Q: What does r2SCAN give for Ti3Co4Cu (R-3m)?
A: The density is 7.35 g/cm³, the energy above competing phases is 29 meV/atom, the cohesive energy is 4.88 eV/atom and the states at Fermi level is 0.43 per eV per atom.

Q: What does r²SCAN+U give for γ-FeO(OH) (Cmc21)?
A: The theoretical band gap is 2.32 eV.

Q: What does r²SCAN+rVV10 give for Ba3Ag4 (C2/m)?
A: The density is 6.13 g/cm³, the energy above competing phases is 9 meV/atom, the cohesive energy is 3.01 eV/atom and the states at Fermi level is 0.65 per eV per atom.

Q: What does r2SCAN give for KAgAl3 (I4mm)?
A: The shear modulus is 26 GPa and the Young's modulus is 66.1 GPa.

Task: estimate the r2SCAN result for Cs<sub>2</sub>Cu<sub>2</sub>TiGeO<sub>6</sub> (P2<sub>1</sub>/m).
Answer: volume 18.2 Å³ per atom

Task: estimate the r2SCAN result for the (001) surface of Sc2HfGe3 (Cmcm).
Answer: surface energy 1.18 J/m²

Q: What does r2SCAN give for Ba<sub>24</sub>LaO<sub>25</sub> (I4/m)?
A: The formation energy is -2.78 eV per atom.

Task: estimate the the study of a defect (r²SCAN+rVV10, against HSE06's band edges) result for interstitial H in α-SnS (Pnma).
Answer: defect's formation energy in mid-gap, under the growth that favours it 1.49 eV

Task: estimate the r²SCANh result for Mg<sub>3</sub>In<sub>28</sub>CrN<sub>32</sub> (P3m1).
Answer: theoretical band gap 1.04 eV

Q: What does r²SCAN+rVV10, against HSE06's band edges give for a germanium-on-arsenic substitution in B<sub>4</sub>As<sub>3</sub>S<sub>4</sub> (P-3)?
A: The defect's donor level, below the conduction-band bottom is 1.88 eV, the defect's acceptor level, above the valence-band top is 0.89 eV and the defect's deepest level, from the nearer band edge is 0.89 eV.

Task: estimate the r2SCAN result for the (111) surface of Dy2Ti2O7 (Fd-3m).
Answer: surface energy 1.27 J/m²

Q: What does HSE06 give for Ba<sub>8</sub>Sr<sub>7</sub>Ca<sub>8</sub>GdTaMo<sub>7</sub>O<sub>48</sub> (P1)?
A: The theoretical band gap is 3.53 eV.

Task: estimate the PBEsol result for the (210) surface of Nb4SiS4 (I4/mcm).
Answer: work function 5.43 eV

Task: estimate the r2SCAN result for LaCr<sub>4</sub>C<sub>4</sub> (I4/m).
Answer: formation energy -0.10 eV per atom

Task: estimate the r²SCAN+rVV10 result for La<sub>3</sub>BiSe<sub>3</sub> (R3c).
Answer: volume 28.4 Å³ per atom

Task: estimate the r²SCAN+rVV10 result for Ta<sub>3</sub>SiTe<sub>6</sub> (Pnma).
Answer: volume 26.0 Å³ per atom